## Ge, Sb–C complex (Sb_Ge–C_Ge), at the measured lattice, charge +1, C3v symmetry, atom: the defect's C, with 3 Ge and 1 Sb as neighbours
r2SCAN meta-GGA results
single-atom (Einstein) wavenumber (stiffest axis, with all other atoms held): 500 cm-1
single-atom (Einstein) wavenumber (middle axis, with all other atoms held): 500 cm-1
single-atom (Einstein) wavenumber (softest axis, with all other atoms held): 480 cm-1

## clean Cu(111) surface, C atom (bonded to H and 2 C; one of 2 alike) of intact adsorbed ScCp3, coverage = 1.14/nm2
RPBE ΔSCF on r2SCAN+rVV10 geometries results
remark: not checked against measurements; partly dissociated, with a bond stretched by over 18%
core-level C 1s binding-energy shift (relative to C bonded to H, 2 C and Sc in gaseous ScCp3, after adding the adsorbate-free surface's work function): -0.71 eV

## amorphous gallium-zinc oxide (1:1 Ga:Zn), nearest metal to an H on metal at an O vacancy holding two H (charge 0)
LAK on r2SCAN geometries results
remark: such values missed their lab check; a learned potential made the glass; some sites include a lasting rearrangement of the glass
size of the quadrupole coupling C_Q of ⁶⁷Zn (mean over 7 sites where that is Zn): 19.8 MHz
size of the quadrupole coupling C_Q of ⁶⁷Zn (lowest of 7 sites where that is Zn): 11.3 MHz
size of the quadrupole coupling C_Q of ⁶⁷Zn (highest of 7 sites where that is Zn): 31.0 MHz
scatter (1σ) of the size of the quadrupole coupling C_Q of ⁶⁷Zn (over 7 sites where that is Zn): 6.1 MHz
size of the quadrupole coupling C_Q of ⁷¹Ga (mean over 9 sites where that is Ga): 19.9 MHz
size of the quadrupole coupling C_Q of ⁷¹Ga (lowest of 9 sites where that is Ga): 8.8 MHz

## wurtzite AlN in P63mc, Ga on Al's site next to Zn on Al's site, charge 0, spin 1/2, about Cs symmetry, nucleus: N with 4 Al at 1.89 to 1.90 Å, 2.92 Å from the atom with the most spin, mean of 2 alike
HSE06 hybrid DFT results
principal ¹⁴N hyperfine value (smallest in size): 0.04 MHz
principal ¹⁴N hyperfine value (middle in size): 0.07 MHz
principal ¹⁴N hyperfine value (largest in size): 7.51 MHz
core-polarization part of the isotropic ¹⁴N hyperfine coupling: -2.37 MHz

## GaN in P63mc, ordered alloy with B on 1 of 8 Ga sites, wurtzite structure, neutral Ga7BN8 cell of symmetry P3m1, in tension along [0001], other stresses relaxed
RPBE results
true tensile stress (at 1% tensile strain): 3.34 GPa
true tensile stress (at 2.5% tensile strain): 8.28 GPa
true tensile stress (at 5% tensile strain): 15.7 GPa
true tensile stress (at 6.2% tensile strain): 18.7 GPa
true tensile stress (at 7.5% tensile strain): 21.2 GPa
true tensile stress (at 8.1% tensile strain): 21.4 GPa

## amorphous indium-gallium oxide (2:1 In:Ga), O atom (bonded to 3 In and 1 Ga; 3.90 Å from the defect) at interstitial H (charge -1; as a hydroxyl; nearest metals In at 2.6 Å, In at 2.6 Å, In at 2.8 Å, In at 2.9 Å and In at 3.3 Å)
r2SCAN meta-GGA results
remark: such values missed their lab check; a learned potential made the glass; metals trap two of the electrons, and in HSE06 such forms are almost never as stable as charge +1
quadrupole coupling C_Q of ¹⁷O: -0.95 MHz
field-gradient asymmetry η: 0.49

## amorphous In-Ga-Zn oxide (In:Ga:Zn = 2:3:1), O atom (bonded to 1 In and 3 Ga; 3.67 Å from the defect) at an O vacancy (charge +2; the missing O was bonded to 2 In, 1 Ga and 1 Zn; nearest metals In at 2.1 Å, Ga at 2.2 Å, In at 2.3 Å, Zn at 2.6 Å and In at 3.2 Å)
r2SCAN meta-GGA results
remark: not checked against measurements; a learned potential made the glass; without the cell's charged background, about 0.2 eV higher per unit of positive charge; with the core hole its sign may differ
initial-state O 1s binding-energy shift (relative to its element's mean in the defect-free film): 0.38 eV
initial-state O 1s binding-energy shift (relative to the same atom without the defect): -0.11 eV

## a single Cr adatom on Pd(111)
transition-state theory on PBEsol results
remark: the same calculation in r2SCAN+rVV10 missed its lab check on barriers
rate per path of hopping in the easiest direction (25 °C): 1e+11 s⁻¹